Computed values

- orthorhombic Mg2AlTaN4 in Pmn2_1, hole transport: HSE06 + spin-orbit coupling highest power factor over relaxation time (300 K) 16 ×10¹⁰ W/(m K² s), highest power factor over relaxation time (600 K) 35 ×10¹⁰ W/(m K² s), highest power factor over relaxation time (900 K) 43 ×10¹⁰ W/(m K² s)
- Mg2HgZnS4 in I-42m: r2SCAN isochoric specific heat at 298 K 0.405 J/(g K)